Q: What does PBEsol give for monoclinic As15Te (space group C2/m, monoclinic) (closely spaced impurity pair)?
A: The shortest Te–Te distance is 2.983 angstrom.

Q: What does r²SCAN give for monoclinic Cd9TeSe8 (space group Cm, monoclinic) (intermediate defect pair)?
A: The shortest Te–Te distance is 6.160 angstrom.